Computed values

Calculations on a (11-20)-oriented ordered Rb<sub>0.5</sub>Na<sub>0.5</sub>HgBr<sub>3</sub> surface (R-3, #148) (10.7-Å-thick slab) with HSE06 yield a VBM depth below vacuum of 7.47 eV.